| Formula | Symmetry | System | Theory | Remark | Result |
|---|---|---|---|---|---|
| free pair of neutral krypton and niobium atoms | - | lowest electronic state identified | scalar-relativistic r2SCAN | - | energy of the next electron configuration found above the lowest at 2.8 Å separation 0.40 eV |
| SiMe3Cl adsorbed on α-cristobalite SiO2(101) with 4.9 F per nm² | - | coverage 0.61 per nm², intact | RPBE-D3//r2SCAN+rVV10 | not checked against measurements | adsorption energy (negative if bound) -0.39 eV |
| perovskite-type BaTiO3 in which magnesium replaces 1 of the barium atoms in 8 formula units | - | unstressed P4mm cell, pseudocubic setting a ≤ b ≤ c, monodomain, constant strain, 0 K | LDA | the same calculation in r2SCAN+rVV10 missed its lab check; the cell is polar, so this may be a frozen ferroelectric's response | effective dielectric constant along the b axis over a ±1 MV/cm field range 117; ΔPb from 0 to 1 MV/cm (E ∥ b) 10.29 μC/cm2; energy-storage density W at E = 1 MV/cm (E ∥ b) 4.52 J/cm³ |
| single Ta atom on free-standing monolayer 1H-WS2 with a single W vacancy | - | where the adatom comes to rest | r2SCAN+rVV10 | this method missed its lab check | distance from the sheet's mid-plane 0.00 Å |
| V | Im-3m, no. 229 | shear displacement of 1/2[1-11] across the (110) slip plane, εzz = +3% (z ∥ plane normal), enthalpy at the corresponding fixed σzz | PBEsol on r2SCAN geometries | not checked against measurements | unstable stacking-fault energy, relaxed only along the normal 670 mJ/m² |
| an adlayer of NH on Si-terminated C54-TiSi2(111) | - | 1.36 nm² cell | rev-vdW-DF2 | not checked against measurements; the surface itself rearranges | E_f per adsorbate at 2.2 nm⁻² (average, referenced to NH3(g) and H2(g)) -0.54 eV; E_f per adsorbate at 4.4 nm⁻² (average, referenced to NH3(g) and H2(g)) -0.50 eV; E_f per adsorbate at 11.0 nm⁻² (average, referenced to NH3(g) and H2(g)) -0.50 eV; E_f per adsorbate at 13.2 nm⁻² (average, referenced to NH3(g) and H2(g)) -0.51 eV; E_f per adsorbate at 15.4 nm⁻² (average, referenced to NH3(g) and H2(g)) -0.48 eV; E_f per adsorbate at 16.1 nm⁻² (average, referenced to NH3(g) and H2(g)) -0.47 eV |
| amorphous indium zinc oxide with an atomic In:Zn ratio of 5:1 | - | H atom (of a hydroxyl; nearest O at 1.014 and 1.53 Å; its O has In at 2.13 Å (which has 6 O), In at 2.42 Å (5 O), In at 2.50 Å (6 O), In at 2.62 Å (5 O)) at interstitial H (charge -1; as a hydroxyl; nearest metals In at 2.5 Å, In at 2.6 Å, In at 2.6 Å, In at 2.7 Å and In at 3.0 Å) | r2SCAN | such values missed their lab check, which had only other elements; a learned potential made the glass; it may ionize in a larger cell; metals trap two of the electrons, and in HSE06 such forms are almost never as stable as charge +1; includes a lasting rearrangement of the glass | ²H quadrupolar coupling constant (C_Q) 0.157 MHz; EFG asymmetry parameter η 0.03 |
| polar o-Hf0.5Zr0.5O2 with 6.25% of the cations replaced by Al and 1.56% of the O sites left vacant as compensation | - | unstressed, one Hf15Zr15Al2O63 special quasi-random structure, single-domain, long axis labelled 1, positive 3 along the polarization relative to the fluorite parent phase | LDA | not checked against measurements | stiffness coefficient C44 70 GPa; stiffness coefficient C55 63 GPa; stiffness coefficient C66 109 GPa |